regular Si-Si bond with added 2 H near the interface of SiO2 on Si(001) (model 2), 1.9 Å into the Si from interface 1 by HSE06 (remark: one site in one model; this method missed its lab check) -> 29Si isotropic hyperfine interaction at the main spin-bearing atom, charge state +1 -724.5 MHz